hydroxylated monoclinic HfO2(-111), with 2.3 terminal OH and 2.3 bridging OH per nm², surface O atom (bonded to 3 Hf, and to Hf of the adsorbate; 1.3 Å below the adsorbate-free surface's top heavy atom) beside the adsorbed product of the step O-Hf(NMe2)3* → O-HfH(NMe2)2* + MeN=CH2 (earlier: Hf(NMe2)4 binds at O-H and loses NMe2 as HNMe2), coverage 0.76 per nm² | r2SCAN ΔSCF on r2SCAN+rVV10 geometries (remark: its lab check passed, but had no case like this; the product may have lower forms) | O 1s BE (vs. E_vac of the adsorbate-free surface, one-point calibration to experiment): 535.20 eV | XPS chemical shift of O 1s from the substrate component: 0.00 eV | initial-state O 1s chemical shift referenced to the substrate signal: -0.01 eV | relaxation contribution to the O 1s chemical shift with respect to the substrate peak: 0.01 eV
amorphous SiO2 with 2.1 OSiMe3 and 2.1 OH per nm², O atom (in O4Ru; bonded to Ru; one of 2 alike) of reacted RuO4 (turned into CH3O4Ru (with CH3 from the slab, on Si)), coverage 0.69 per nm² | PBEsol ΔSCF on r2SCAN+rVV10 geometries (remark: its lab check passed, but had no case like this; one small patch, and a learned potential made the glass; the surface is metastable, as it has a lower form; other products may be lower) | O 1s BE (vs. E_vac of the adsorbate-free surface, one-point calibration to experiment): 536.52 eV | XPS chemical shift of O 1s from the substrate component: -1.02 eV
bare α-Al2O3(0001), surface O atom (bonded to 4 Al; level with the adsorbate-free surface's top heavy atom) beside reacted NF3 (split into NO (with O from the slab, with no bond to the surface) and 3 × F (on Al)), coverage 0.73 per nm² | r2SCAN ΔSCF on r2SCAN+rVV10 geometries (remark: its lab check passed, but had no case like this; other products may be lower) | O 1s BE (vs. E_vac of the adsorbate-free surface, one-point calibration to experiment): 536.69 eV | XPS chemical shift of O 1s from the substrate component: 1.35 eV | initial-state O 1s chemical shift referenced to the substrate signal: 0.99 eV | relaxation contribution to the O 1s chemical shift with respect to the substrate peak: 0.36 eV
InGaZnO4 (amorphous, 6.9 surface OH per nm²), O atom (in C6H15O3Si; bonded to C and Si; accepting an H bond from O; one of 2 alike) of the adsorbed product of the step O-H* + Si(OEt)4 → O-Si(OEt)3* + EtOH, surface coverage 0.86 nm⁻² | PBEsol ΔSCF on r2SCAN+rVV10 geometries (remark: its lab check passed, but had no case like this; one small patch, and a learned potential made the glass; the surface is metastable, as it has a lower form; the product may have lower forms) | O 1s BE (vs. E_vac of the adsorbate-free surface, one-point calibration to experiment): 537.18 eV | XPS chemical shift of O 1s from the substrate component: 2.54 eV